| crystal | case | functional | remark | result |
|---|---|---|---|---|
| bare (0001)-oriented ruthenium surface | C atom (in CO; bonded to O, and to 3 Ru of the surface) of reacted tricarbonyl(1,3-cyclohexadiene)ruthenium (split into C8H8O2Ru (on Ru) and CO (on Ru)), surface concentration Γ = 0.99 nm⁻² | PBEsol ΔSCF on r2SCAN+rVV10 geometries | its lab check passed, but had no case like this; other products may be lower | binding energy E_b of the carbon 1s level with respect to the Fermi energy after calibration to one experimental line 285.19 eV |
| SiCl4* → SiCl3* + Cl* on Rh(211) | - | optB88-vdW//rev-vdW-DF2 | the same calculation in rev-vdW-DF2 missed its lab check; the saddle is mainly another motion than the bond's breaking; further bonds break past the saddle | transition-state energy relative to the adsorbed reactant 0.13 eV; apparent activation energy relative to the gas-phase reactant -0.79 eV |
| amorphous SiO2 after drying, with exposed, strained Si and a free OH coverage of 1.4 per nm² | Mo(CO)6 adsorbed, slab cell with a surface area of 1.45 nm² | transition-state theory on r2SCAN+rVV10 | not checked against measurements; one patch of a glass that a learned potential made; the slab has a lower form | Arrhenius activation energy for molecular desorption (250 °C) 0.56 eV; log10 of the pre-exponential factor for molecular desorption in s⁻¹ at 250 °C 17.2; 150 °C rate constant for desorption as the intact molecule, as log10(k/s⁻¹) 10.5; 250 °C rate constant for desorption as the intact molecule, as log10(k/s⁻¹) 11.8; 350 °C rate constant for desorption as the intact molecule, as log10(k/s⁻¹) 12.7 |
| SiO2 on the basal planes of 4H-SiC | O atom (bonded to 2 Si at 1.60 to 1.64 Å with an angle of 143°; 3.0 Å from the defect's centre; 1.7 Å into the amorphous SiO2 from the interface at the C face (000-1) of 4H-SiC) at interstitial H (charge +1; at the interface at the C face (000-1) of 4H-SiC) in a stack | r2SCAN ΔSCF on HSE06 geometries | atoms' shifts narrowly missed their lab check; one small model of the interface | O 1s binding energy shift relative to the average inside the defect-free amorphous SiO2 0.44 eV |
| OH-covered Cu2O(100) (5.6 bridging OH per nm²), a model for native Cu oxide | reaction C4H10O3P* + H2 → BuPO3H2 + H* at a full inhibitor layer of butylphosphonic acid (bound by BuPO3H2 + OH* → PC4H10O3* + H2O; 5.6 per nm²), slab cell with a surface area of 1.43 nm² | HSE06-D3(BJ)//r2SCAN+rVV10 | r2SCAN+rVV10 missed its lab check on layers' densities and losses; a higher saddle may lie on the way; a lower path may exist | E_TS − E(separated reactants) 1.63 eV; maximum activation energy from any minimum along the reaction path 0.80 eV |
| amorphous InGaZnO4 of low density (4.75 g/cm³) | In atom (neighbours O at 2.04, 2.10, 2.14, 2.16 and 2.20 Å; nearest metal In at 3.15 Å; 4.57 Å from the defect) at an O vacancy holding two H (charge +1; as H2; the missing O was bonded to 2 In, 1 Ga and 1 Zn; nearest metals Zn at 2.2 Å, Ga at 2.3 Å, In at 2.6 Å, In at 2.6 Å and Ga at 3.2 Å) | r2SCAN | not checked against measurements; a learned potential made the glass; this method's Ga and In couplings were 30 to 70% too small in two measured radicals; the isotropic part lacks core polarization; this form is never the stable one in HSE06 | ¹¹⁵In isotropic hyperfine coupling constant 39.5 MHz; ¹¹⁵In A-tensor principal value (smallest by absolute value) 38.0 MHz; middle eigenvalue of the In-115 hyperfine matrix (ordered by magnitude) 38.1 MHz; ¹¹⁵In A-tensor principal value (largest by absolute value) 42.3 MHz |
| amorphous oxide with a metal composition of In:Ga:Zn = 1:3:6 | O atom (bonded to 1 Ga and 3 Zn; 2.85 Å from the defect) at interstitial H (charge -1; as H on metal; nearest metals Zn at 1.6 Å, Zn at 1.7 Å, Zn at 2.7 Å, Zn at 3.0 Å and Zn at 3.0 Å) | r2SCAN | such values missed their lab check; a learned potential made the glass; usually not the lowest form at this charge; the sign means little, as η is near 1 | ¹⁷O quadrupole coupling constant (C_Q) 1.83 MHz; electric field gradient asymmetry parameter 0.95 |
| electron-induced breakup of a free RhH2Cl molecule into structurally rearranged RhHCl⁺, a neutral hydrogen atom and 2 outgoing electrons | - | PBE0-D3(BJ)//ωB97X-D3(BJ) | not checked against measurements; a species has a lower, rearranged form | 0 K thermochemical threshold energy 10.62 eV |